Computed values

Within SevenNet-0 (machine-learned potential), SmLa (Pm-3m) is found to have an enthalpy of formation of 0.05 eV per atom. CuPt-ordered GaInP₂ (biaxial ε_∥ = +1.5%, (0001) plane) was studied in DFT (PBE), where its atomic volume equals 24.2 A^3/atom.